Within r2SCAN meta-GGA, PtPd3Ge4 (space group Pm) is found to have an optical reflectivity R at 450 nm of 53 %, an optical reflectivity R at 550 nm of 55 %, an optical reflectivity R at 633 nm of 53 % and an optical reflectivity R at 650 nm of 53 %.

Pb2BaSb2 (space group R-3m) was studied in r²SCAN+rVV10, where its minimum lead–antimony bond distance d_min equals 3.05 Å and its minimum barium–antimony bond distance d_min equals 3.47 Å.